Calculated properties

ωB97M-V/SMD//B3LYP-D4 predicts that the first intermediate in the aqueous cleavage of the Zr-O bond of Zr(OH)3-OZr(OH)3 (a cluster model of ZrO2) by H2O2 (keeping its O-O bond) (3 further explicit waters, etchant at 1 mol/L, a path on which the metal first binds the new group; at this point: with the bond whole and a new group other than water on the metal) has a Zr-O Wiberg bond order (bond to the leaving group) of 0.41.
r²SCAN+rVV10 gives CO adsorbed on the clean Ru(10-10) surface (coverage 1.09 per nm², intact) a shortest C-Ru bond length between adsorbate and surface of 1.87 Å and a largest C-O bond length change upon adsorption of 0.027 Å.
harmonic transition-state theory on optB88-vdW//rev-vdW-DF2 gives the reaction Si2H6* → 2 SiH3* on Si-terminated CoSi2(111) precovered with 2.7 (Cp) per nm² (1.49 nm² cell) (remark: the same calculation in rev-vdW-DF2 missed its lab check on clean surfaces' barriers; the barrier may be far too high, as the path may not begin at the reactant's lowest pose; the layer rearranges into a higher form than its reference, and a lower one may exist; the search may have missed a lower arrangement of the layer) a log10 of the forward rate coefficient in s⁻¹ at 200 °C of -2.8, a log10 of the forward rate coefficient in s⁻¹ at 300 °C of -0.4, a log10 of the forward rate coefficient in s⁻¹ at 400 °C of 1.3, a log10 of the reverse rate constant in s⁻¹ at 300 °C, per site at unit coverages of -7.2 and a log₁₀ of the reaction probability per gas-surface collision at 300 °C, without blocking by the layer of -11.6.
HSE06 on r²SCAN geometries predicts that a Ga atom (bonded to 4 O; 3.91 Å from the defect) at interstitial H (charge -1; as H on metal; nearest metals Ga at 1.5 Å, Ga at 2.6 Å, Ga at 2.7 Å, In at 2.8 Å and Ga at 3.1 Å) in amorphous indium gallium oxide with an atomic In:Ga ratio of 1:5 (remark: such values missed their lab check; a learned potential made the glass; usually not the lowest form at this charge; includes a lasting rearrangement of the glass) has a ⁷¹Ga C_Q of 32.5 MHz.